Computed values

Crystal; Symmetry; Case; Functional; Remark; Result
ZrN; Fm-3m, no. 225; (111) biaxial tension, equal in-plane strains, zero out-of-plane normal stress; PBEsol; past the first instability in r2SCAN; "mean in-plane true stress (at 19% biaxial strain) 42.6 GPa; mean in-plane true stress (at 20% biaxial strain) -1.49 GPa"
Al3Sc; Pm-3m, no. 221; Cu3Au-type structure, (110) biaxial tension, in-plane strains equal, out-of-plane direction relaxed; PBEsol; -; "mean in-plane true stress (at 0.8% biaxial strain) 1.70 GPa; mean in-plane true stress (at 2% biaxial strain) 3.99 GPa; mean in-plane true stress (at 4% biaxial strain) 7.17 GPa; mean in-plane true stress (at 6% biaxial strain) 9.82 GPa; mean in-plane true stress (at 8% biaxial strain) 11.8 GPa; mean in-plane true stress (at 10% biaxial strain) 13.1 GPa"
CoAl; Pm-3m, no. 221; (111) biaxial tension, equal in-plane strains, zero out-of-plane normal stress; PBEsol; -; "mean in-plane true stress (at 24% biaxial strain) 34.7 GPa; mean in-plane true stress (at 26% biaxial strain) 33.9 GPa"
ZnO; P6_3mc, no. 186; WZ, isotropic in-plane tensile strain in (0001), out-of-plane σzz = 0; r²SCAN; -; "mean in-plane true stress (at 6.5% biaxial strain) 10.0 GPa; mean in-plane true stress (at 7% biaxial strain) 2.55 GPa; mean in-plane true stress (at 8% biaxial strain) 4.22 GPa"
CdTe; F-43m, no. 216; (100) biaxial tension, equal in-plane strains, zero out-of-plane normal stress; PBEsol; past the first instability in r2SCAN; "mean in-plane true stress (at 20% biaxial strain) 5.60 GPa; mean in-plane true stress (at 21% biaxial strain) 5.54 GPa; mean in-plane true stress (at 22% biaxial strain) -1.91 GPa"
LiTaO3; R3c, no. 161; structure type LiNbO3, equal biaxial tensile strain parallel to (0001), stress-free along the normal; RPBE; "the structure may change to another form before the highest stress; past the first instability in r2SCAN"; mean in-plane true stress (at 24% biaxial strain) 19.5 GPa